bare C54-TiSi2(001), C atom (bonded to 3 H and C; one of 4 alike) of intact adsorbed Hf(NEtMe)4, coverage 0.64 per nm² by r2SCAN on r2SCAN+rVV10 geometries (remark: the thin slab distorts; the surface is metastable, as it has a lower form; the hole is probably overscreened in this small cell) => Bader charge of C (with the core hole, counting its charge) -1.11 e, adsorbate's gain of Bader electrons with the core hole (which overstates the charge transfer) 0.44
interstitial hydrogen near the interface of SiO2 with Si0.5Ge0.5(001) pseudomorphically strained to Si, depth of 0.4 Å in amorphous SiO2 from interface 2, 1 Si neighbor(s) in charge state +1, 1 Si neighbor(s) in charge state -1 by r²SCAN (remark: one site in one model; includes a wider rearrangement of the stack; its rebonding leaves an atom further out short of a bond; its depth differs with its charge; the same calculation in HSE06 missed its lab check) => effective correlation energy U (charge 0) 0.28 eV
*PF2 → *PF + *F on NiAl(100) (Al-terminated) by r2SCAN+rVV10//rev-vdW-DF2 (remark: not checked against measurements; an adsorbate has partly split) => reaction energy (each species adsorbed separately) -1.29 eV
GaF3(01-12) at its fivefold site, reaction Ga* + 3 F* + CH3CN(g) → Ga vacancy + GaF3(CH3CN)(g) at a top Ga atom (originally bonded to 5 F), 2.01 nm² cell by ωB97M-V//r2SCAN+rVV10 (remark: not checked against measurements) => overall reaction energy per atom removed 3.35 eV
Pca2_1 Hf0.5Zr0.5O2 (111) slab in vacuum (6 cation layers), polar axis c, Hf and Zr in alternate planes, with 1 × (OH⁻ added on the positive face and H⁺ added on the negative face), doped with 1 Sr for Hf and 1 O vacancy per 45 Å² cell, dopants in the outermost cation layer at the polarization's negative face by LDA on r2SCAN+rVV10 geometries (remark: the same calculation in r2SCAN+rVV10 missed its lab check; includes a lasting rearrangement of the host; the doped film is only metastable with the dopants in the middle; includes a rearrangement of a face with the dopants in the middle) => segregation energy from the film's middle (negative if favorable) -2.259 eV per Sr
*SiH2OC(CF3)(CHC(CF3)(O)) dissociation to *hfac + *SiH2 on Rh(100), hfac: hexafluoroacetylacetonate by rev-vdW-DF2 (remark: this method missed its lab check; the saddle is mainly another motion than the bond's breaking; a reactant or product has no intact minimum; further bonds break past the saddle) => activation barrier from the adsorbed reactant 0.02 eV
dimerized Ge(100) slab (2×1 reconstruction, one terminal H per dimer atom), band of the rock of CH2 bonded to C and N (mixed with the rock of CH3 bonded to C; the lower in wavenumber of 2 such; 2 modes per cell) at the reacting site after the step Ge-H* + Hf(NEtMe)4 → Ge-Hf(NEtMe)3* + HNEtMe, supercell cross-section 1.3 nm² by GGA-PBEsol (remark: not checked against measurements; the product may have lower forms) => infrared intensity (per cell, field normal to the surface) 0.7 km/mol
the gas-phase dissociative ionization e⁻ + Hf(NH2)(NMe2) → Hf(NH2) + NMe2⁺ (rearranged) + 2 e⁻ by ωB97M-V//ωB97X-D3(BJ) (remark: not checked against measurements) => thermochemical threshold energy at 0 K 9.63 eV